Computed values

Ba$_{8}$CuZnGa$_{2}$N$_{8}$ [Pmmm, No. 47] by optB86b-vdW => density 5.57 g/cm³, energy above competing phases 48 meV/atom, states at Fermi level 0.30 per eV per atom
Fe8Co7Pd [Pm-3m], (211) surface by DFT-r2SCAN => surface energy 2.7 J/m²